{"compound": "double perovskite Ba₂YSbO₆", "method": "r²SCAN", "net magnetization [μ_B/atom]": 0.00}
{"compound": "monoclinic gallium orthoborate", "space_group": "P2₁", "method": "HSEsol", "net magnetization [μ_B/atom]": 0.00}
{"compound": "triclinic Ga₄Al₅BiSb₆As₂", "space_group": "P1", "method": "r²SCAN", "net magnetization [μ_B/atom]": 0.00}
{"compound": "orthorhombic In₁₅AlO₂₄", "space_group": "Aea2", "method": "r²SCAN", "net magnetization [μ_B/atom]": 0.00}
{"compound": "tetragonal MgV₂O₄", "space_group": "I4₁/a", "method": "r2SCAN+U", "net magnetization [μ_B/atom]": 0.00}
{"compound": "cubic Ni₃GaH", "space_group": "Pm-3m", "method": "r²SCAN", "net magnetization [μ_B/atom]": 0.00}
{"compound": "tetragonal zinc antimonite", "space_group": "P4₂/mbc", "method": "r²SCAN", "net magnetization [μ_B/atom]": 0.00}
{"compound": "cubic Ca₃CdO₄", "space_group": "Pm-3m", "method": "r²SCAN", "net magnetization [μ_B/atom]": 0.00}
{"compound": "Sr2CaMn6O9", "space_group": "Immm", "method": "r2SCAN+U", "net magnetization [μ_B/atom]": 0.00}
{"compound": "Al2VS4", "space_group": "R-3m", "method": "r2SCAN+rVV10", "net magnetization [μ_B/atom]": 0.00}
{"compound": "monoclinic NdHfSi₄C₂N₅", "space_group": "Cc", "method": "r²SCAN", "remark": "4f moments left out", "net magnetization [μ_B/atom]": 0.00}
{"compound": "WOs", "space_group": "Pmma", "method": "r²SCAN", "net magnetization [μ_B/atom]": 0.00}
{"compound": "cubic MgScTi₆N₈", "space_group": "Fm-3m", "method": "r²SCAN", "net magnetization [μ_B/atom]": 0.00}
{"compound": "orthorhombic Ta₂O₃F₃", "space_group": "Pmmm", "method": "r²SCAN", "remark": "the magnetic order is undecided", "net magnetization [μ_B/atom]": 0.03}
{"compound": "MAX-phase V₂GeC", "method": "r²SCAN", "net magnetization [μ_B/atom]": 0.00}
{"compound": "orthorhombic Sr₂Si₅N₈", "space_group": "Pmn2₁", "method": "r²SCAN", "net magnetization [μ_B/atom]": 0.00}
{"compound": "Th3P4-type Th₃Sb₄", "method": "HSE06", "net magnetization [μ_B/atom]": 0.00}
{"compound": "cubic RhBi₂", "space_group": "Fm-3m", "method": "r2SCAN+D3", "net magnetization [μ_B/atom]": 0.00}
{"compound": "triclinic Li₅Ag₂CuMg₄Ge₄Te₁₆", "space_group": "P1", "method": "r²SCAN", "net magnetization [μ_B/atom]": 0.00}
{"compound": "orthorhombic Ir₃Ge₂", "space_group": "Pnma", "method": "r²SCAN", "net magnetization [μ_B/atom]": 0.00}
{"compound": "rock-salt LaP", "space_group": "Fm-3m", "method": "r2SCAN+rVV10", "net magnetization [μ_B/atom]": 0.00}
{"compound": "La8LuAgSi6O26", "space_group": "P3", "method": "r²SCAN", "net magnetization [μ_B/atom]": 0.00}
{"compound": "orthorhombic Mn₂PdO₆", "space_group": "Pnnm", "method": "r2SCAN+U", "net magnetization [μ_B/atom]": 0.00}
{"compound": "orthorhombic ReNiB", "space_group": "Pnma", "method": "r²SCAN", "net magnetization [μ_B/atom]": 0.00}
{"compound": "BaCa2P2", "space_group": "P-3m1", "method": "r2SCAN+rVV10", "net magnetization [μ_B/atom]": 0.00}
{"compound": "Y2Si2O7", "space_group": "Cm", "method": "r²SCAN", "net magnetization [μ_B/atom]": 0.00}
{"compound": "SrSn2As2", "space_group": "R-3m", "method": "r²SCAN", "net magnetization [μ_B/atom]": 0.00}
{"compound": "triclinic OsW₂Te₄", "space_group": "P-1", "method": "r²SCAN", "net magnetization [μ_B/atom]": 0.00}
{"compound": "Pb3In2S6", "space_group": "C2/m", "method": "r²SCAN", "net magnetization [μ_B/atom]": 0.00}
{"compound": "tetragonal SrNiAl₃", "space_group": "I4mm", "method": "r²SCAN", "net magnetization [μ_B/atom]": 0.00}
{"compound": "tetragonal Sc₂TaPt₉", "space_group": "P4/mmm", "method": "r²SCAN", "net magnetization [μ_B/atom]": 0.00}
{"compound": "hexagonal KSnBi", "space_group": "P6₃mc", "method": "r²SCAN", "net magnetization [μ_B/atom]": 0.00}